Simulation summary

Task: estimate the r2SCAN result for SnGe3Si6 (Cm).
Answer: lattice parameter a 6.883 angstrom, length of lattice vector b 3.974 angstrom and c lattice constant 16.42 angstrom